Calculated properties

| Crystal | Space group | Case | Method | Remark | Result |
|---|---|---|---|---|---|
| amorphous In-Zn oxide (In:Zn = 1:5) | - | O atom (bonded to 4 Zn; 3.31 Å from the defect) at an O vacancy (charge 0; the missing O was bonded to 1 In and 3 Zn; nearest metals Zn at 1.5 Å, Zn at 2.0 Å, Zn at 2.4 Å, In at 2.5 Å and Zn at 3.1 Å) | DFT-r2SCAN | such values missed their lab check; a learned potential made the glass | nuclear quadrupole coupling constant C_Q of ¹⁷O 2.68 MHz; electric-field-gradient (EFG) asymmetry η 0.76 |
| In-Ga-Zn oxide (amorphous, 5:1:6 metal atomic ratio) | - | In atom (bonded to 5 O; 3.80 Å from the defect) at interstitial H (charge -1; as H on metal; nearest metals Zn at 1.6 Å, In at 2.0 Å, Zn at 2.4 Å, Zn at 2.6 Å and Zn at 3.2 Å) | DFT-r2SCAN | not checked against measurements; a learned potential made the glass; usually not the lowest form at this charge; includes a lasting rearrangement of the glass; without the cell's charged background, about 0.2 eV higher per unit of positive charge; with the core hole its sign may differ | In 1s binding energy shift without final-state effects, relative to the In average in the defect-free film -0.07 eV; ΔE<sub>B</sub>(In 1s, initial state) with respect to the same site in the defect-free cell -0.14 eV |
| threefold-coordinated Ge atom with one dangling bond and three Ge neighbours, near the interface between SiO<sub>2</sub> and Ge(001) | - | 1.1 Å into the Ge from interface 2, total charge 0, reaction: Ge-H → bare Ge + H in a nearby bond | r²SCAN + transition-state theory with a kT/h prefactor | one path at one site in one model; not checked against measurements | log10 of the ZPE-corrected forward rate constant in s⁻¹ at 125 °C -10.4; log10 of the ZPE-corrected forward rate constant in s⁻¹ at 400 °C -0.6 |
| AlAs (aluminum arsenide) | - | carbon-vacancy pair (C<sub>As</sub>–V<sub>As</sub>), charge +2, Cs symmetry, local vibrational mode: the 6th highest of 8, in a phonon gap | DFT-r2SCAN | its lab check passed, but had no case like this; the structure may be metastable in r2SCAN | harmonic isotopic shift Δν relative to ¹²C on ¹³C labeling of the defect's C atom -1.2 cm-1 |
| monoclinic hafnium dioxide | - | sulfur-titanium pair (S<sub>O</sub>–Ti<sub>Hf</sub>), charge -2, spin 1, on the O site with 3 Hf at a mean 2.08 Å, about C1 symmetry, nucleus: O with 3 Hf at 2.10 to 2.19 Å and 1 Ti at 2.28 Å, 2.28 Å from the atom with the most spin | PBEsol on HSE06 geometries | the sign means little, as η is near 1 | ¹⁷O quadrupole coupling constant -0.86 MHz |
| ZB GaN containing 16.7% beryllium and 16.7% hafnium (cation basis) | - | zero pressure, one Ga<sub>32</sub>Be<sub>8</sub>Hf<sub>8</sub>N<sub>48</sub> SQS | r²SCAN+rVV10 | - | effective number of nearest neighbors of Ga 4.0; mean interatomic distance from Ga to its bonded neighbors 1.949 Å; effective number of nearest neighbors of Hf 4.0; mean interatomic distance from Hf to its bonded neighbors 2.034 Å; effective number of nearest neighbors of Be 3.8; mean interatomic distance from Be to its bonded neighbors 1.818 Å |
| V<sub>3</sub>Si (trivanadium silicide) | Pm-3n, No. 223 | randomly distributed Si vacancies, defect site fraction 6.2/100 overall, 25% on Si sites, spin-polarized with FM initial guess | DFT-PBEsol | many defects may have changed form on relaxing | typical nearest-neighbour Si–Si separation 3.92 Å; typical d<sub>NN</sub>(Si→V) 2.53 Å; typical nearest-neighbour V–V separation 2.30 Å |
| ferroelectric Pca2_1 Hf<sub>0.5</sub>Zr<sub>0.5</sub>O<sub>2</sub>(001) film sandwiched between Ti-terminated TiN(111) electrodes under short-circuit conditions | - | 8 cation planes thick, ordered alloy, rock-salt TiN strained to fit the film, abrupt single-domain model, polarization counted from cubic fluorite, with Zr in place of all the outermost cations at its top interface, polarized away from the top interface | PBEsol on r²SCAN+rVV10 geometries | the same calculation in HSE06 missed its lab check; the film became distorted at an interface | Schottky barrier for electrons Φ<sub>Bn</sub> (P away from the contact) 0.84 eV; n-type SBH (polarization into the interface) 0.30 eV; hole barrier height for polarization directed away from the interface 3.17 eV; Schottky barrier for holes Φ<sub>Bp</sub> (P toward the contact) 3.71 eV |